Simulation summary

Task: estimate the HSE06 on r²SCAN geometries result for an O atom (bonded to 1 In and 3 Zn at 2.00 to 2.18 Å) in amorphous InGaZnO4 cooled from the melt at 3 K/ps (defect-free, melt-quenched sample 5) (remark: such values missed their lab check; a learned potential made the glass).
Answer: quadrupole coupling C_Q of ¹⁷O 2.68 MHz